First-principles data

Crystal, Symmetry, Method, Result
Zn2NiLa, R3m, r2SCAN, ε′(633 nm) -9.3; Im(ε) at 633 nm 13
Ga4Cu2La3, C2/m, r2SCAN, electronic DOS at the Fermi energy 0.64 per eV per atom